Q: What does r²SCAN give for the 119Sn Mössbauer spectrum of Ti2Nb6Sn (space group C2/m)?
A: The Sn IS vs. CaSnO3 or SnO2 is 1.47 mm/s, the quadrupole splitting ΔEQ of Sn is -0.24 mm/s, the EFG Vzz (Sn) is 2.71 ×10²¹ V/m² and the (Vxx − Vyy)/Vzz at the Sn site is 0.54.